Crystal & Space group & Method & Remark & Heat of formation [eV per atom] \\
\hline
MnZn$_{3}$Te$_{4}$ & P$\bar{4}$2m & HSE & - & -0.6 \\
InGa$_{3}$P$_{3}$As & P3m1 & optB88-vdW & doubtful: it includes the strain energy of another functional's geometry & -0.3 \\
SrBi$_{2}$S$_{4}$ & R$\bar{3}$m & GAM & doubtful: it includes the strain energy of another functional's geometry & -0.7 \\
NiAu$_{2}$F$_{8}$ & C2/m & BEEF-vdW & - & -1.3 \\